Computed values

We ran DFT (r2SCAN) on TiWN2 in P4/mmm and found that its PDOS of W d orbitals at E$_{F}$ is 0.94 per eV per W atom.